amorphous indium gallium zinc oxide with an atomic ratio of In:Ga:Zn = 1:1:4, O atom (neighbours Zn at 1.95 Å (which has 4 O), In at 2.11 Å (5 O), In at 2.18 Å (5 O), Zn at 2.21 Å (5 O); 2.82 Å from the defect) at an O vacancy (charge +2; the missing O was bonded to 1 In and 3 Zn; nearest metals Zn at 2.4 Å, Zn at 2.4 Å, Zn at 2.4 Å, In at 2.6 Å and Zn at 3.1 Å) by r²SCAN with half a core hole (remark: such values missed their lab check; a learned potential made the glass; includes a lasting rearrangement of the glass) => shift of the onset of the O K-edge absorption (relative to the same atom without the defect) -0.53 eV, shift of the centroid of the O K-edge absorption (relative to the same atom without the defect) 0.00 eV
amorphous InGaZnO4 of low density (4.75 g/cm³), O atom (neighbours Ga at 1.84 Å (which has 4 O), Zn at 1.98 Å (4 O), In at 2.11 Å (5 O); 3.14 Å from the defect) at an O vacancy (charge +2; the missing O was bonded to 2 In and 1 Ga; nearest metals In at 2.2 Å, Ga at 2.3 Å, Zn at 2.8 Å and In at 3.3 Å) by r²SCAN with a full core hole (remark: such values missed their lab check; a learned potential made the glass; includes a lasting rearrangement of the glass) => shift of the onset of the O K-edge absorption (relative to the same atom without the defect) 0.11 eV, shift of the centroid of the O K-edge absorption (relative to the same atom without the defect) -0.35 eV
amorphous indium gallium zinc oxide with an atomic ratio of In:Ga:Zn = 2:1:2, O atom (neighbours Zn at 2.01 Å (which has 4 O), Zn at 2.03 Å (4 O), In at 2.14 Å (5 O), In at 2.31 Å (4 O); 2.43 Å from the defect) at an O vacancy (charge 0; the missing O was bonded to 3 In and 1 Ga; nearest metals Ga at 1.6 Å, In at 1.9 Å, In at 2.4 Å, In at 2.4 Å and Ga at 3.5 Å) by LAK with a full core hole on r²SCAN geometries (remark: such values missed their lab check; a learned potential made the glass) => shift of the onset of the O K-edge absorption (relative to the same atom without the defect) 0.00 eV, shift of the centroid of the O K-edge absorption (relative to the same atom without the defect) -0.21 eV
amorphous In-Zn oxide (In:Zn = 1:3), O atom (of a hydroxyl; neighbours Zn at 1.98 Å (which has 4 O), In at 2.17 Å (5 O), Zn at 2.33 Å (5 O); H at 0.996 Å; 1.0 Å from the defect) at interstitial H (charge +1; as a hydroxyl; nearest metals Zn at 2.5 Å, In at 2.6 Å, Zn at 2.6 Å, Zn at 2.6 Å and Zn at 2.6 Å) by r²SCAN with a full core hole (remark: such values missed their lab check; a learned potential made the glass) => shift of the onset of the O K-edge absorption (relative to the same atom without the defect) 1.84 eV, shift of the centroid of the O K-edge absorption (relative to the same atom without the defect) 0.81 eV
amorphous In-Ga oxide (In:Ga = 3:1), O atom (neighbours Ga at 2.01 Å (which has 5 O), In at 2.18 Å (6 O), In at 2.18 Å (5 O), In at 2.19 Å (6 O); 3.07 Å from the defect) at an O vacancy (charge +2; the missing O was bonded to 3 In and 1 Ga; nearest metals Ga at 1.9 Å, In at 2.3 Å, In at 2.5 Å, In at 2.5 Å and In at 3.4 Å) by LAK with a full core hole on r²SCAN geometries (remark: such values missed their lab check; a learned potential made the glass; includes a lasting rearrangement of the glass) => shift of the onset of the O K-edge absorption (relative to the same atom without the defect) -0.24 eV, shift of the centroid of the O K-edge absorption (relative to the same atom without the defect) 0.37 eV
amorphous indium gallium zinc oxide with an atomic ratio of In:Ga:Zn = 1:2:1, O atom (neighbours Ga at 1.83 Å (which has 4 O), Ga at 1.90 Å (4 O), Zn at 2.08 Å (4 O); 2.48 Å from the defect) at an O vacancy (charge +2; the missing O was bonded to 1 In, 2 Ga and 1 Zn; nearest metals Ga at 2.4 Å, Zn at 2.5 Å, In at 2.5 Å, Ga at 2.8 Å and Ga at 3.6 Å) by r²SCAN with a full core hole (remark: such values missed their lab check; a learned potential made the glass) => shift of the onset of the O K-edge absorption (relative to the same atom without the defect) -0.19 eV, shift of the centroid of the O K-edge absorption (relative to the same atom without the defect) -0.19 eV
amorphous indium gallium zinc oxide with an atomic ratio of In:Ga:Zn = 10:1:1, O atom (neighbours Ga at 1.86 Å (which has 4 O), In at 2.06 Å (5 O), In at 2.17 Å (3 O); 3.22 Å from the defect) at an O vacancy (charge 0; the missing O was bonded to 3 In; nearest metals In at 1.4 Å, In at 2.1 Å, In at 2.2 Å, In at 3.2 Å and In at 3.6 Å) by r²SCAN with a full core hole (remark: such values missed their lab check; a learned potential made the glass) => shift of the onset of the O K-edge absorption (relative to the same atom without the defect) -0.61 eV, shift of the centroid of the O K-edge absorption (relative to the same atom without the defect) -0.17 eV
amorphous indium gallium zinc oxide with an atomic ratio of In:Ga:Zn = 2:1:1, O atom (neighbours Zn at 1.92 Å (which has 4 O), Zn at 2.08 Å (4 O), In at 2.14 Å (5 O), In at 2.15 Å (5 O); 3.33 Å from the defect) at an O vacancy (charge +2; the missing O was bonded to 3 In and 1 Zn; nearest metals Zn at 2.1 Å, In at 2.2 Å, In at 2.8 Å, In at 2.9 Å and Ga at 3.1 Å) by LAK with a full core hole on r²SCAN geometries (remark: such values missed their lab check; a learned potential made the glass; includes a lasting rearrangement of the glass) => shift of the onset of the O K-edge absorption (relative to the same atom without the defect) 0.13 eV, shift of the centroid of the O K-edge absorption (relative to the same atom without the defect) -0.05 eV
amorphous indium gallium zinc oxide with an atomic ratio of In:Ga:Zn = 4:1:1, O atom (of a hydroxyl; neighbours Ga at 2.00 Å (which has 6 O), In at 2.18 Å (6 O), In at 2.51 Å (6 O); H at 0.993 Å; 0.99 Å from the defect) at interstitial H (charge +1; as a hydroxyl; nearest metals Ga at 2.4 Å, In at 2.6 Å, In at 2.6 Å, In at 2.9 Å and Ga at 3.2 Å) by r²SCAN with a full core hole (remark: such values missed their lab check; a learned potential made the glass) => shift of the onset of the O K-edge absorption (relative to the same atom without the defect) 2.17 eV, shift of the centroid of the O K-edge absorption (relative to the same atom without the defect) 1.31 eV
amorphous indium gallium zinc oxide with an atomic ratio of In:Ga:Zn = 3:1:2, O atom (neighbours Ga at 1.91 Å (which has 4 O), In at 2.14 Å (5 O), In at 2.14 Å (5 O); 2.58 Å from the defect) at an O vacancy (charge +2; the missing O was bonded to 3 In; nearest metals In at 2.1 Å, In at 2.2 Å, In at 2.6 Å, In at 2.7 Å and Zn at 3.6 Å) by LAK with a full core hole on r²SCAN geometries (remark: such values missed their lab check; a learned potential made the glass) => shift of the onset of the O K-edge absorption (relative to the same atom without the defect) -0.10 eV, shift of the centroid of the O K-edge absorption (relative to the same atom without the defect) -0.19 eV
a-In-Zn-O (cation ratio In:Zn = 1:1), O atom (of those within 4 Å) whose 1s level changes most at an O vacancy (charge +2) by LAK with a full core hole on r²SCAN geometries (remark: such values missed their lab check; a learned potential made the glass; some sites aren't minima in HSE06; some sites include a lasting rearrangement of the glass) => shift of the onset of the O K-edge absorption (relative to the same atom without the defect, mean over 16 sites) -0.27 eV, shift of the onset of the O K-edge absorption (relative to the same atom without the defect, lowest of 16 sites) -0.79 eV, shift of the onset of the O K-edge absorption (relative to the same atom without the defect, highest of 16 sites) 0.24 eV, scatter (1σ) of the shift of the onset of the O K-edge absorption (over 16 sites) 0.30 eV, shift of the onset of the O K-edge absorption (relative to the same atom without the defect, mean over the 6 sites where it's bonded to 2 In and 2 Zn) -0.29 eV, shift of the onset of the O K-edge absorption (relative to the same atom without the defect, mean over the 4 sites where it's bonded to 3 In and 1 Zn) -0.13 eV
In$_{2}$O$_{3}$ (amorphous), O atom (neighbours In at 2.06 Å (which has 4 O), In at 2.21 Å (4 O), In at 2.24 Å (5 O); 2.84 Å from the defect) at an O vacancy (charge 0; the missing O was bonded to 3 In; nearest metals In at 1.7 Å, In at 2.0 Å, In at 2.6 Å, In at 3.8 Å and In at 3.8 Å) by LAK with a full core hole on r²SCAN geometries (remark: such values missed their lab check; a learned potential made the glass; it may ionize in a larger cell) => shift of the onset of the O K-edge absorption (relative to the same atom without the defect) -0.83 eV, shift of the centroid of the O K-edge absorption (relative to the same atom without the defect) 0.06 eV